{"compound": "amorphous In-Zn-O with In:Zn = 1:2", "system": "Zn atom (bonded to 4 O; 3.77 Å from the defect) at an O vacancy holding two H (charge 0; as two H on metals; the missing O was bonded to 4 In; nearest metals In at 2.3 Å, In at 2.6 Å, In at 2.6 Å, In at 2.8 Å and Zn at 3.0 Å)", "method": "r2SCAN", "remark": "not checked against measurements; a learned potential made the glass; with the core hole its sign may differ", "Zn 1s binding energy shift without final-state effects, relative to the Zn average in the defect-free film [eV]": -0.32, "defect-induced initial-state shift in the Zn 1s binding energy of the same atom [eV]": -0.02}